PBEsol on r²SCAN+rVV10 geometries gives a slab model of the monoclinic ZrO<sub>2</sub> (100) surface (P21/c, free-standing, 6 cation layers) (2 H<sub>2</sub>O adsorbed on each surface per 28 Å² cell) (remark: not checked against measurements) an energy above the monoclinic bulk (space group P21/c), with H<sub>2</sub>O referenced to the free molecule at 0 K of -69.2 meV per cation.
HSE06 on r²SCAN+rVV10 geometries predicts that a free-standing (010) film of 6 cation layers cut from polar orthorhombic (Pca21) HfO2 (polar axis c, with 1 H2O taken up on each face per 26 Å² cell) (remark: not checked against measurements) has an energy above the monoclinic bulk (space group P21/c), with H<sub>2</sub>O referenced to the free molecule at 0 K of 295.2 meV per cation and an energy of the parent bulk crystal relative to the bulk monoclinic (P21/c) phase of 72.4 meV per cation.
HSE06 on r²SCAN+rVV10 geometries predicts that a vacuum-separated Hf<sub>0.5</sub>Zr<sub>0.5</sub>O<sub>2</sub> (100) slab containing 4 cation planes and constructed from the non-centrosymmetric orthorhombic structure (space group Pca2_1) (c-axis polarization, alternating hafnium and zirconium planes, H<sub>2</sub>O uptake of 2 per 26 Å² per side) (remark: not checked against measurements) has an energy above the monoclinic bulk (space group P21/c), with H<sub>2</sub>O referenced to the free molecule at 0 K of 75.8 meV per cation and an energy of the parent bulk crystal relative to the bulk monoclinic (P21/c) phase of 66.5 meV per cation.